SiGeSb2Se6 (R-3), ordering with R-3 symmetry, 0% of pairs unlike by LDA => calculated electronic band gap 0.32 eV
Co4Ag3Al intermetallic (Cm), treated as non-magnetic by r²SCAN-L => calculated electronic band gap 0.00 eV
niobium telluride (NbTe4) (P4/mcc), +0.75% uniaxial strain parallel to [001] by PBEsol => calculated electronic band gap 0.00 eV [measured: unstrained NbTe4 (P4/mcc): band gap = 0 eV (metallic, no gap)]
nickel gold antimonide (Ni5Au2Sb) (I4/mmm), lattice parameters set to Ni5Mn2Sb values by PBEsol => calculated electronic band gap 0.00 eV
rhodium rhenium arsenide (Rh3ReAs4) (Pm), +2% equibiaxial strain in (001) by r²SCAN => calculated electronic band gap 0.00 eV
hafnium palladium selenide (HfPd2Se6) (C2/m) by r²SCAN-L (remark: doubtful: the gap is so narrow that the bands may be crossed or inverted) => calculated electronic band gap 0.04 eV
chromium boride (Cr3B2) (P4/mbm) by TM => calculated electronic band gap 0.00 eV [measured: Cr3B2 (phase not stated): band gap = 0 eV (metallic, no gap)]
C2Cl4N3P (Cmcm), -0.5% biaxial strain in the (001) plane by rev-vdW-DF2 => calculated electronic band gap 3.52 eV